{"formula": "FeIr3", "sg": "P4/mmm", "case": "W substituting for Fe, 1 in 8", "xc": "optB88-vdW", "remark": "doubtful: it includes the strain energy of another functional's geometry", "ΔE_sub [eV]": -1.29}
{"formula": "Mg6YAg4", "sg": "P-6m2", "case": "Mn substituting for Mg (13-fold site), 1 in 18", "xc": "SevenNet-l3i5 (machine-learned potential)", "ΔE_sub [eV]": 1.07}
{"formula": "wurtzite ZnTe", "case": "nickel incorporated on the zinc sublattice (Ni_Zn), 1 in every 18 substituted", "xc": "DFT (PBEsol)", "ΔE_sub [eV]": 1.48}
{"formula": "Ca2Rh", "sg": "#225", "case": "platinum incorporated on the rhodium sublattice (Pt_Rh), 1 in every 16 substituted", "xc": "OFR2", "remark": "doubtful: it includes the strain energy of another functional's geometry", "ΔE_sub [eV]": -1.69}
{"formula": "Ba2MgAu4Ge3", "sg": "#21", "case": "indium incorporated on the germanium sublattice (In_Ge) (5-fold site), 1 in every 9 substituted", "xc": "DFT (PBEsol)", "ΔE_sub [eV]": 0.04}
{"formula": "GeS2", "sg": "#122", "case": "gold incorporated on the germanium sublattice (Au_Ge), 1 in every 10 substituted", "xc": "AM05", "remark": "doubtful: it includes the strain energy of another functional's geometry", "ΔE_sub [eV]": 3.23}
{"formula": "HfSnSe2Te2", "sg": "#156", "case": "iodine incorporated on the tellurium sublattice (I_Te) (next to 3 Sn), 1 in every 8 substituted", "xc": "SevenNet-0 (machine-learned potential)", "remark": "doubtful: it includes the strain energy of another functional's geometry", "ΔE_sub [eV]": -0.68}
{"formula": "YB4", "sg": "#127", "case": "tantalum incorporated on the yttrium sublattice (Ta_Y), 1 in every 8 substituted", "xc": "PET-OMat-S (machine-learned potential)", "ΔE_sub [eV]": 3.68}